We ran r²SCAN ΔSCF on r²SCAN+rVV10 geometries on a surface O atom (bonded to N of the adsorbate; 0.3 Å above the adsorbate-free surface's top heavy atom) beside reacted NF3 (split into FNO (with O from the slab, with no bond to the surface) and 2 × F (on Si)) on amorphous SiO2 with 4.1 OH per nm² (coverage 0.69 per nm²) (remark: its lab check passed, but had no case like this; one small patch, and a learned potential made the glass; the surface is metastable, as it has a lower form; other products may be lower) and found that its O 1s XPS shift due to initial-state effects, measured from the substrate's own peak is 4.74 eV. When an O atom (bonded to 2 Si at 1.62 to 1.66 Å with an angle of 145°; 3.4 Å from the defect's centre; 0.5 Å into the amorphous SiO2 from the interface) at a Si dangling bond (backed by three Si, a centre of the Pb family) (charge 0; spin moment 1 μB; 1.0 Å into the Si from the interface) in a stack of nitrogen-containing SiO₂ on the (110) surface of silicon is calculated with PBEsol ΔSCF on HSE06 geometries (remark: atoms' shifts narrowly missed their lab check; one small model of the interface), the contribution of initial-state effects to the oxygen 1s XPS shift compared with the same atom without the defect is 0.01 eV and the contribution of final-state screening to the oxygen 1s XPS shift compared with the same atom without the defect is -0.02 eV. When a surface O atom (bonded to O and 2 Hf; 1.5 Å below the adsorbate-free surface's top heavy atom; one of 2 alike) beside reacted XeF2 (split into Xe (on Hf) and 2 × F (on Hf)) on bare monoclinic HfO2(-111) (coverage 0.76 per nm²) is calculated with r²SCAN ΔSCF on r²SCAN+rVV10 geometries (remark: its lab check passed, but had no case like this; other products may be lower), the O 1s XPS shift due to initial-state effects, measured from the substrate's own peak is 1.57 eV.